| Formula | Symmetry | System | experimental value | Method | Remark | Electron effective mass [m_0] |
|---|---|---|---|---|---|---|
| Cd1 Mg2 O4 Zn1 | No. 6 | +0.8% biaxial strain parallel to (001) | - | AM05 | - | 0.24 |
| N8 Si3 Zr3 | No. 146 | -1.5% biaxial strain parallel to (0001) | - | DFT (PBEsol) | - | 1.16 |
| LiCuIBr | P3m1 | - | - | r2SCAN meta-GGA | - | 0.25 |
| Al1 Cu2 O4 Sc1 | No. 187 | under biaxial strain of +3% in the (11-20) plane, other dimensions fixed | - | DFT (PBEsol) | - | 0.61 |
| Ag1 Li5 O2 S1 | No. 123 | +1.5% [100] uniaxial strain, lateral dimensions fixed | - | DFT (PBEsol) | doubtful | 0.76 |
| 14H-silicon carbide | No. 156 | - | SiC (phase not stated): electron mass 0.6 m_e (mean value) | GFN1-xTB (tight binding) | - | 0.64 |
| MoCrO6 | Amm2 | -1.5% biaxial strain in the (001) plane | - | r2SCAN meta-GGA | - | 1.05 |
| Ca2Mg4SbBi3 | P3m1 | on the lattice of Ca2Mg4AsBi3 | - | DFT (PBEsol) | - | 0.30 |
| Al2 B2 N3 P1 | No. 6 | - | - | MS2 | doubtful | 0.46 |
| ZrTiO4 | Pmmn | - | - | DFT (PBE) | - | 0.97 |
| rock-salt PbSe | Fm-3m | - | electron mass 0.3 m_e (density-of-states) | PW91 | - | 0.13 |
| LaScSe3 | P3m1 | - | - | DFT (PBEsol) | - | 1.35 |
| MgSiAs2O8 | Amm2 | -1% uniaxial strain along [010] | - | r2SCAN meta-GGA | - | 0.42 |
| M'-yttrium tantalate | - | +2% [010] uniaxial strain, lateral dimensions fixed | - | DFT (PBE) | doubtful: the k-points may have missed a band edge, or a crossing of bands | 1.93 |
| GaSc5N6 | P-6m2 | - | - | DFT (PBE) | - | 0.54 |
| Ge2 S1 Te1 | No. 8 | - | - | GLLB-SC | doubtful | 0.17 |
| silicon phosphide | - | freestanding sheet, strained +1% along both in-plane axes | - | DFT (PBEsol) | - | 0.26 |
| Hf2 Li2 O5 | No. 123 | - | - | DFT-LDA | - | 0.52 |
| S1 Se1 Sn1 | No. 12 | +1% axial strain in the [010] direction | - | r²SCAN+rVV10 | - | 0.34 |
| Cd3 Mg3 S4 Se2 | No. 8 | shear strain of +3.38% between the [010] and [001] directions | - | DFT (PBEsol) | doubtful | 0.26 |
| Pb4 S1 Se3 | No. 187 | - | - | SCAN | - | 0.26 |
| BaSrHfTiO6 | P4/nmm | -0.75% biaxial strain in the (001) plane | - | DFT (PBEsol) | doubtful | 0.63 |
| Al1 K1 O6 Zr2 | No. 38 | - | - | DFT (PBE) | - | 0.64 |
| Al2 Ga1 Sb3 | No. 44 | +0.75% axial strain in the [010] direction | - | DFT (PBEsol) | - | 0.15 |
| platinum ditelluride | - | freestanding sheet | - | DFT (PBEsol) | doubtful | 0.38 |
| zinc-blende beryllium sulfide | No. 216 | -2% axial strain in the [001] direction | - | PBEsol+D3(BJ)-ATM | - | 0.36 |
| Al4 O8 Sn1 | No. 12 | +0.75% biaxial strain parallel to (001) | - | DFT (PBEsol) | - | 0.40 |
| Cd1 Cu2 Hf1 O4 | No. 12 | - | - | DFT (PBE) | - | 0.55 |
| Au1 I4 Li1 | No. 14 | under biaxial strain of +1.5% in the (001) plane, other dimensions fixed | - | PBE+D3(BJ) | - | 0.55 |
| Al5P3As2 | R3m | - | - | r2SCAN meta-GGA | - | 0.33 |
| Br1 Cu1 H1 Li1 | No. 160 | - | - | DFT (PBE) | - | 0.28 |
| magnesium metasilicate | No. 161 | - | - | r2SCAN meta-GGA | - | 0.42 |